Calculated properties

We ran PBEsol on alpha-NiMoO4 (space group C2/m) (+2.4% biaxial strain in the (001) plane, other dimensions held) and found that its magnetic moment per atom is 0.3 μB/atom.
When orthorhombic Mn2B2Sn (space group Cmmm) is calculated with mBEEF, the magnetic moment per atom is 0.8 μB/atom.
We ran WC on triclinic Ba2MnN3 (space group P-1) and found that its magnetic moment per atom is 0.0 μB/atom.
We ran PBEsol+SOC on tetragonal URu2Si2 (space group I4/mmm) (remark: not the ground state) and found that its magnetic moment per atom is 0.0 μB/atom.
We ran MS-PBEl on orthorhombic Cr3CP (space group Cmcm) and found that its magnetic moment per atom is 0.5 μB/atom.
When Cs4CrGeBr12 (space group R-3m) (+3% uniaxial strain along [0001]) is calculated with PBEsol, the magnetic moment per atom is 0.1 μB/atom.
We ran PBEsol on hexagonal WVS2Se2 (space group P-6m2) and found that its magnetic moment per atom is 0.1 μB/atom.
When monoclinic Cs4IrS4 (space group C2/m) is calculated with HISS (remark: not the ground state), the magnetic moment per atom is 0.3 μB/atom.
We ran LDA on CrPdP (space group P-62m) (spins up-up-down) and found that its magnetic moment per atom is 0.3 μB/atom.
We ran PBEsol on tetragonal TiPdHg2 (space group P4/mmm) (remark: not the ground state) and found that its magnetic moment per atom is 0.4 μB/atom.
We ran PBEsol on tetragonal Cr5Ir (space group P4/mmm) (external pressure of 8 GPa) (remark: doubtful) and found that its magnetic moment per atom is 0.0 μB/atom.
When trigonal Ba3FeTa2O9 (space group P-3m1) (under biaxial strain of +1.5% in the (0001) plane) is calculated with HSE06, the magnetic moment per atom is 0.3 μB/atom.
We ran HSE06 on orthorhombic PdFeOTe (space group Pmmn) (↑↑↓↓) and found that its magnetic moment per atom is 0.0 μB/atom.
We ran PBEsol on rhombohedral K2FeRuO6 (space group R3m) (-0.5% strain applied along the [0001] axis) and found that its magnetic moment per atom is 0.1 μB/atom.
When monoclinic RuFeP2 (space group P21/m) (under biaxial strain of +0.5% in the (001) plane) is calculated with r2SCAN, the magnetic moment per atom is 0.1 μB/atom.
We ran HSE06 on B20 CrGe (space group P213) (at 9 GPa) and found that its magnetic moment per atom is 1.0 μB/atom.